According to PBEsol ΔSCF on r2SCAN+rVV10 geometries, a W atom (in F5W; bonded to 5 F, and to O of the surface) of the adsorbed product of the step O-H* + WF6 → O-WF5* + HF on 4H-SiC(0001) surface functionalized with one OH at each top-layer Si site (surface coverage 1.02 nm⁻²) (remark: its lab check passed, but had no case like this; an idealized termination; its calibration, in a metal, may not carry over; the product may have lower forms; less sure, as electrons probably drifted into a level that the hole pulls down; functionals disagree widely; less sure for a transition metal in a compound) has a W 4f7/2 BE (vs. E_vac of the adsorbate-free surface, one-point calibration to experiment) of 41.15 eV.
According to r2SCAN+rVV10, strontium-doped Hf0.5Zr0.5O2 in the polar Pca2_1 phase, Sr on 3.12% of cation sites with compensating V_O on 1.56% of O sites (epitaxial constraint: polar phase (001), biaxial strain +3%, orientation of lowest energy for this phase, 1 SQS, Zr16Hf15SrO63) has an effective coordination number of O of 3.2 and a mean bond length of oxygen atoms of 2.145 Å.
At the r²SCAN level, aluminum at the boron position (AlB) in h-BN (spin magnetic moments of 0 and 1 μB in charge states 0 and -1, respectively) (remark: one charge is never the lowest (negative U); this method missed its lab check) shows an E(0/-) - E_VBM of 4.56 eV and an E_CBM - E(0/-) of 0.22 eV.
According to r²SCAN, a pair made of the hafnium vacancy and fluorine at the oxygen position (VHf–FO) in HfSiO4 (I4_1/amd, No. 141) (charge -1, C1 symmetry, local vibrational mode: the 2nd highest of 3 found about its light atoms, mainly a stretch of Si-O, in a phonon gap) (remark: its lab check passed, but had no case like this) has a harmonic ¹⁶O → ¹⁸O isotope shift for the defect O atom of -26.1 1/cm and an isotopic shift Δν in the harmonic approximation (³⁰Si relative to ²⁸Si at a site 1.71 Å from the O of the defect) of -6.6 1/cm.
According to r2SCAN+rVV10, the reaction NH3(g) + H* → NH2* + H2(g) (exchange with a surface group; the molecule's H atom bonds to the surface group's H atom, and the rest of the molecule stays on the surface) at a surface Al atom on AlN (10-10) surface, otherwise clean (1.23 nm² surface cell) (remark: not checked against measurements; a higher saddle may lie on the way; the barrier may be largely the molecule's release from another site; the saddle covers only a later part of the step; the saddle covers only part of the step; the saddle may be that of another motion) has a reverse reaction barrier relative to the adsorbed product state of 0.04 eV.
At the PBEsol ΔSCF on r2SCAN+rVV10 geometries level, a C atom (in C2H6Al; bonded to 3 H and Al; one of 2 alike) of the adsorbed product of the step S-H* + AlMe3 → S-AlMe2* + CH4 on cubic (zinc-blende) ZnS(110) with a 1:1 H2S:top-layer Zn ratio, one third of the H2S split to SH + H (surface coverage 0.82 nm⁻²) (remark: its lab check passed, but had no case like this; the surface is metastable, as it has a lower form; the product may have lower forms) shows a C 1s BE (vs. E_vac of the adsorbate-free surface, one-point calibration to experiment) of 288.15 eV.
At the LAK on r2SCAN geometries level, an O atom (bonded to 2 In and 2 Zn; 3.23 Å from the defect) at an O vacancy holding one H (charge -1; as H on metal; the missing O was bonded to 1 In and 3 Zn; nearest metals Zn at 1.9 Å, Zn at 2.1 Å, Zn at 2.1 Å, In at 2.2 Å and Zn at 3.1 Å) in amorphous In-Zn oxide (In:Zn = 1:3) (remark: such values missed their lab check; a learned potential made the glass; it may ionize in a larger cell; metals trap two of the electrons, and in HSE06 such forms are almost never as stable as charge +1) shows a ¹⁷O quadrupolar coupling constant C_Q of -1.67 MHz.
According to r²SCAN, an O atom (neighbours Ga at 1.83 Å (which has 4 O), Ga at 1.85 Å (3 O), Ga at 1.90 Å (5 O); 3.36 Å from the defect) at an O vacancy holding one H (charge 0; as H on metal; the missing O was bonded to 3 Ga; nearest metals Ga at 1.6 Å, Ga at 1.7 Å, Ga at 2.3 Å, Ga at 3.3 Å and Ga at 3.4 Å) in gallium zinc oxide (amorphous, 5 Ga per 1 Zn) (remark: a learned potential made the glass; this form is never the stable one in HSE06) has a s-like net spin within the atom's PAW radius of 0.007 electrons and a p component of the local spin magnetization in the PAW sphere of 0.052 electrons.
At the LC-ωPBE-D3(BJ)/SMD//B3LYP-D4 level, the cleavage of the Si–N bond in the silicon nitride model cluster Si(OH)3-NHSi(OH)3 by aqueous HF2⁻ in the presence of NH4⁺ (3 additional explicit water molecules, 1 M preassociated etchant, associative pathway) (remark: this method missed its lab check) shows a ΔG(separated reactants → reactant complex) at 25 °C of 6.8 kJ mol⁻¹, a Gibbs energy of activation Δ‡G for TS1 measured from the isolated reactants (formation of the Si-F bond, 25 °C) of 50.3 kJ mol⁻¹, a free energy of intermediate 1 (adduct) at 25 °C with respect to the separated reactants of 25.4 kJ mol⁻¹, a relative Gibbs energy of TS2 (hydrogen transfer, 25 °C, separated reactants as zero) of 40.2 kJ mol⁻¹, a relative free energy at 25 °C of the adduct formed as the second intermediate, with the sum of the isolated reactants set to zero of -6.5 kJ mol⁻¹ and a ΔG(TS3, Si–N cleavage) vs. separated reactants at 25 °C of 4.6 kJ mol⁻¹.
At the HSE06 level, a pair made of the zirconium vacancy and fluorine at the oxygen position (VZr–FO) in ZrSiO4 (I4_1/amd, No. 141) (charge 0, spin 1/2, about C1 symmetry, nucleus: Zr with 8 O at 1.98 to 2.41 Å, 2.41 Å from the atom with the most spin) (remark: this charge is never the stable one; the isotropic part is numerically unsure by about 3 MHz; the isotropic part lacks core polarization) shows a smallest-magnitude principal value of the ⁹¹Zr hyperfine tensor of 6.45 MHz, a ⁹¹Zr principal hyperfine coupling constant of intermediate magnitude of 6.86 MHz and an A(⁹¹Zr) principal value (largest in magnitude) of 7.47 MHz.
According to optB86b-vdW on r2SCAN geometries, iron diffusing by the vacancy mechanism in TiAlN2 (I4_1/amd, No. 141) (ordered alloy, substitutional on the N site, paired with a N vacancy) (remark: not checked against measurements; a lower path may be missing; activation energies built on it missed their lab check) has a migration energy for three-dimensional diffusion of 3.26 eV and a highest saddle-point energy for solute jumps, relative to the most stable solute–vacancy pair of 3.26 eV.
At the r2SCAN+rVV10 + harmonic transition-state theory on rescaled r2SCAN geometries and vibrations level, interstitial chlorine diffusion in Ti5Si3 (P6_3/mcm, No. 193) (parallel to [001] (fastest direction), Cl2 pressure of 1 bar, dilute-solution approximation, ignoring compound precipitation) (remark: not checked against measurements; one saddle of the network is mostly a move of host atoms, with an assumed prefactor; beyond the dilute limit, so only a formal value) shows a log₁₀[Φ/(atoms m⁻¹ s⁻¹)] at 100 °C of 1.9, a log₁₀[Φ/(atoms m⁻¹ s⁻¹)] at 400 °C of 8.5 and a log₁₀[Φ/(atoms m⁻¹ s⁻¹)] at 800 °C of 11.6.
According to PW6B95-D3(BJ)//ωB97X-D3(BJ), the gas-phase ligand exchange Rh(Me-amd)(CO)2 + AlCl3 → RhCl(CO)2 + Al(Me-amd)Cl2 (Me-amd: N,N'-dimethylacetamidinate) (remark: not checked against measurements) has a ΔH_r(T = 298 K) of -28.7 kJ mol⁻¹.
According to transition-state theory on r2SCAN+rVV10, one triplet O2 molecule in amorphous phase of Sc2O3 (at one supercell's bottleneck, with a closest O–Sc contact of 2.22 Å and its centre 1.57 Å from the nearest atom of the empty host) (remark: not checked against measurements; a learned potential made the glass; bonds of the glass change; the search can miss sites where the gas takes an electron or reacts; for the intact gas, which may also react with the glass; what the saddle joins is unconfirmed; the gas is partly an ion, which semilocal DFT favours; some of the gas's spin passes to the glass; a lower path may be missing; the top is approximate, as no saddle converged; uncertain by an order of magnitude or more; a real film may be far more permeable) has a log10 of that cell's dilute-gas permeability in mol/(m s Pa) at 25 °C of -75.2, a log10 of that cell's dilute-gas permeability in mol/(m s Pa) at 200 °C of -53.3 and a log10 of that cell's dilute-gas permeability in mol/(m s Pa) at 400 °C of -42.2.
According to r2SCAN+rVV10, the reaction In(CH3)3(g) → In(CH3)2* + CH3* (dissociative adsorption; In(CH3)2 goes to the P atom and CH3 to the In atom) at two top atoms that face each other across a trough (bare In and bare P) on InP(110) (clean surface) (1.47 nm² supercell) has a newly formed In–P bond distance in the final state of 2.72 Å and a newly formed C–In bond distance in the final state of 2.19 Å.
At the PBEsol level, randomly distributed Pd_Rh substitutional defects in Rh (Fm-3m, No. 225) (5.8 defects per 100 lattice sites) shows a minimum interatomic distance r_min for Pd-Pd pairs of 2.68 Å, a smallest separation between any palladium atom and its nearest rhodium neighbour of 2.66 Å and a minimum interatomic distance r_min for Rh-Rh pairs of 2.63 Å.